DFT results

Within OFR2, a neutral Pt vacancy (V_Pt) in intermetallic PtNiAl₂ in I-4m2 (36-atom cell) is found to have a D(E) averaged from about 0.4 eV below to about 0.4 eV above E_F of 0.283 states/eV per atom.
Zn substituting for Al (10-fold site) in FeAl3Si2 in Pbcn (1 in 12) was studied in r2SCAN, where its lattice constant a equals 6.009 Å, its b equals 6.020 Å, its cell parameter along the c axis equals 9.410 Å, its average of the 10 shortest interatomic distances from the doping site equals 2.604 Å and its ΔV_atom/V_atom equals -0.245 %.
The (010) surface of InBiO₄ (indium bismuth oxide) in Cmmm (10.6 Å film) was studied in HISS, where its theoretical min. direct gap equals 2.132 eV.
The (110) surface of Nb₅Se₄ (niobium selenide) in I4/m (20.9 Å film) was studied in HSE03 (remark: doubtful: it includes the strain energy of another functional's geometry), where its surface energy equals 0.62 J m⁻².
Sn₄PtS₁₀ (tin platinum sulfide) in C2/m was studied in LDA (remark: doubtful: it includes the strain energy of another functional's geometry), where its heat of formation equals -0.58 eV/atom.
Re substituting for Sn in Sr2SnO4 in P42/ncm (1 in 4) was studied in HSE06, where its theoretical energy gap between occupied and unoccupied states equals 2.300 eV, its total spin moment per cell equals 3 μ_B and its maximum spin magnetic moment on a single atom equals 1.729 μ_B.
FeBi₂HfO₆ (iron bismuth hafnium oxide) in P2₁/c was studied in r2SCAN, where its average electron effective mass equals 0.79 m_e.
A (001) film of Ag4Cu5 (about 12 Å thick ({531} on the underlying cubic axes)) was studied in r2SCAN, where its D(E) averaged from about 0.2 eV below to about 0.2 eV above E_F equals 0.293 states/eV per atom.
Within r2SCAN, the (11-20) surface of intermetallic CoCuIn₃ in P3m1 (6.6 Å film) (remark: doubtful) is found to have a D(E) averaged from about 0.2 eV below to about 0.2 eV above E_F of 0.590 states/eV per atom.
intermetallic MnCrIr₆ in P-6m2 was studied in r2SCAN+rVV10, where its heat of formation equals -0.20 eV/atom.
Within r2SCAN, Sc substituting for Ti (site 2 of 2) in Ti8GaC4 in C2/m (1 in 16) is found to have a ΔE_sub of 0.27 eV.
A neutral Nb vacancy in Ta4NbMo3 in Pmmm (32-atom cell) was studied in LDA, where its D(E) averaged from about 0.4 eV below to about 0.4 eV above E_F equals 0.944 states/eV per atom.
intermetallic VMoIr₁₀ in Imm2 was studied in rSCAN, where its theoretical E_g equals 0.00 eV.
Ni substituting for Co in WRh2Co in Amm2 (1 in 8) was studied in PBEsol, where its lattice constant a equals 4.238 Å, its b equals 5.365 Å, its cell parameter along the c axis equals 9.217 Å, its average of the 12 shortest interatomic distances from the doping site equals 2.647 Å and its ΔV_atom/V_atom equals 0.100 %.
Sc₂ZrN₂ (scandium zirconium nitride) in R-3m was studied in BEEF-vdW, where its D(E) averaged from about 0.2 eV below to about 0.2 eV above E_F equals 0.499 states/eV per atom.
The (11-20) surface of HfZrSbAs in P-3m1 (5.8 Å film) was studied in PET-MAD-S 1.6 (machine-learned potential), where its surface energy equals 1.54 J m⁻².
Within HSE06, Y2OsNiSi2Ge2 in Pm is found to have a theoretical E_g of 0.00 eV.
A 2D form of InBiS (indium bismuth sulfide) in C2/m (1 layer) was studied in r2SCAN+D3(BJ)+SOC, where its cleavage energy E_cl equals 0.35 J m⁻².
Within r2SCAN, Sr4Pd8InGa3 in Fmm2 is found to have a V/N of 22.4 A^3/atom.
Within MACE-MPA-0 (machine-learned potential), Ta₄Pt₄Si₃Ge in Cm is found to have an arithmetic mean of the Voigt and Reuss shear moduli of 48.87 GPa, a Hill-averaged Young's modulus of 133.1 GPa, a maximum zone-centre vibrational frequency of the computational cell of 335.7 cm-1, an energy relative to the composition-weighted average of TaPtGe and TaPtSi in their P21/m forms of 6.667 meV atom⁻¹, a Poisson's ratio from the Hill-averaged bulk and shear moduli of 0.362 and a speed of sound (longitudinal, polycrystalline) of 3.960 km s⁻¹.
Y₅Au₂Sb (yttrium gold antimonide) in I4/mcm was studied in r2SCAN, where its D(E) averaged from about 0.4 eV below to about 0.4 eV above E_F equals 0.778 states/eV per atom.
Within rVV10, Ta substituting for W (site 1 of 2) in NbW2MoS8 in P1 (1 in 6) is found to have a ΔE_sub of -0.67 eV.
Ti substituting for Hg in beta-HgS in F-43m (1 in 27) was studied in MACE-MPA-0 (machine-learned potential), where its ΔE_sub equals -2.47 eV.
Within LDA, Se substituting for O in Ra2ScSbO6 in Fm-3m (16.7% Se) is found to have a theoretical largest E_g near the Fermi energy of 0.939 eV and a theoretical energy gap between occupied and unoccupied states of 0.939 eV.